Calculated properties

We ran DFT (PBEsol) on Fe₂CrV (F4̄3m, no. 216) and found that its density of electronic states g(E) within roughly 0.2 eV on either side of the Fermi level is 1.170 states/eV per atom, its degree of spin polarisation around EF is 43.52 % and its largest on-site spin moment is 1.831 μB.
We ran vdW-DF-cx on Heusler AlNi₂Hf (Fm3̄m, no. 225) and found that its density of electronic states g(E) within roughly 0.2 eV on either side of the Fermi level is 0.706 states/eV per atom and its mean magnitude of the group velocity on the Fermi surface is 3.842 10⁵ m/s.
We ran DFT (PBEsol) on a (112̄0) thin film of aluminum diboride (about 8 Å thick, with Sc for the outermost Al) and found that its density of electronic states g(E) within roughly 0.2 eV on either side of the Fermi level is 0.249 states/eV per atom.
When CrV₃ (110) (P4/mmm, no. 123) (4.1 Å film) is calculated with DFT (PBEsol), the density of electronic states g(E) within roughly 0.2 eV on either side of the Fermi level is 1.630 states/eV per atom.
When the (110) surface of MgIrCoAl (F-43m) (4.2 Å film) is calculated with DFT (PBEsol), the density of electronic states g(E) within roughly 0.2 eV on either side of the Fermi level is 1.121 states/eV per atom, the degree of spin polarisation around EF is -53.05 % and the largest on-site spin moment is 1.423 μB.
We ran HSE06 hybrid DFT on Co₄HfAs₂ (100) (P4₂/mnm, no. 136) (3.5 Å film) and found that its density of electronic states g(E) within roughly 0.2 eV on either side of the Fermi level is 0.283 states/eV per atom, its degree of spin polarisation around EF is 23.57 % and its largest on-site spin moment is 1.925 μB.
When Ti₂CoSi₂ (100) (P4/mbm, no. 127) (5.9 Å film) is calculated with DFT (PBEsol), the density of electronic states g(E) within roughly 0.2 eV on either side of the Fermi level is 0.791 states/eV per atom.
When Cu₆Ag (100) (Immm, no. 71) (3.9 Å film) is calculated with DFT-LDA, the density of electronic states g(E) within roughly 0.2 eV on either side of the Fermi level is 0.319 states/eV per atom.
When RuNb₂Ta₂ (I4/mmm, no. 139) is calculated with r2SCAN+rVV10, the density of electronic states g(E) within roughly 0.2 eV on either side of the Fermi level is 0.567 states/eV per atom.
We ran r2SCAN+rVV10 on the (10-10) surface of CrRu3 (P63/mmc) (11.5 Å film) and found that its density of electronic states g(E) within roughly 0.2 eV on either side of the Fermi level is 1.047 states/eV per atom.
When ScTe4 (P4/mcc) is calculated with r2SCAN meta-GGA, the density of electronic states g(E) within roughly 0.2 eV on either side of the Fermi level is 0.324 states/eV per atom.
When the (110) surface of Ti8C3N2 (C2/m) (5.1 Å film) is calculated with HSE06 hybrid DFT, the density of electronic states g(E) within roughly 0.2 eV on either side of the Fermi level is 0.601 states/eV per atom.
We ran HISS on the (100) surface of Au3Ag8 (C2/m) (13.1 Å film) and found that its density of electronic states g(E) within roughly 0.2 eV on either side of the Fermi level is 0.241 states/eV per atom.
We ran r2SCAN meta-GGA on Y₄CN (110) (Imma, no. 74) (7.5 Å film) and found that its density of electronic states g(E) within roughly 0.2 eV on either side of the Fermi level is 0.790 states/eV per atom.
We ran r2SCAN+SOC on InZn₅Zr₆ (001) (Immm, no. 71) (6.5 Å film) and found that its density of electronic states g(E) within roughly 0.2 eV on either side of the Fermi level is 0.954 states/eV per atom.
When ordered CdSe₀.₅Te₀.₅ (100) (P4/nmm, no. 129) (6.2 Å film) is calculated with r2SCAN+D4, the density of electronic states g(E) within roughly 0.2 eV on either side of the Fermi level is 0.295 states/eV per atom.
We ran DFT (PBEsol) on Cr₂Ti₂CN₃ (112̄0) (R3̄m, no. 166) (5.9 Å film) (remark: doubtful) and found that its density of electronic states g(E) within roughly 0.2 eV on either side of the Fermi level is 0.555 states/eV per atom, its largest on-site spin moment is 0.827 μB and its degree of spin polarisation around EF is -8.13 %.
We ran HSE06 hybrid DFT on Al₃PdIr₂Zr₃ (P6̄2m, no. 189) and found that its density of electronic states g(E) within roughly 0.2 eV on either side of the Fermi level is 0.328 states/eV per atom.
We ran r2SCAN meta-GGA on Mo₃V (Fm3̄m, no. 225) and found that its density of electronic states g(E) within roughly 0.2 eV on either side of the Fermi level is 0.512 states/eV per atom and its mean magnitude of the group velocity on the Fermi surface is 6.643 10⁵ m/s.
We ran r2SCAN+SOC on WTa₂ZrC₄ (100) (I4̄m2, no. 119) (4.5 Å film) (remark: doubtful) and found that its density of electronic states g(E) within roughly 0.2 eV on either side of the Fermi level is 0.309 states/eV per atom.
We ran BLYP on La5NS4 (R-3m) and found that its density of electronic states g(E) within roughly 0.2 eV on either side of the Fermi level is 0.509 states/eV per atom.
When GaZnNb (100) (P4/nmm, no. 129) (3.7 Å film) is calculated with r2SCAN meta-GGA (remark: doubtful), the density of electronic states g(E) within roughly 0.2 eV on either side of the Fermi level is 0.643 states/eV per atom.
We ran HSE12s on InIr₂Ca₂ (100) (P4/mbm, no. 127) (13.7 Å film) and found that its density of electronic states g(E) within roughly 0.2 eV on either side of the Fermi level is 0.341 states/eV per atom.
We ran r2SCAN meta-GGA on AlCoRuHf (110) (F4̄3m, no. 216) (4.3 Å film) (remark: doubtful) and found that its density of electronic states g(E) within roughly 0.2 eV on either side of the Fermi level is 0.817 states/eV per atom.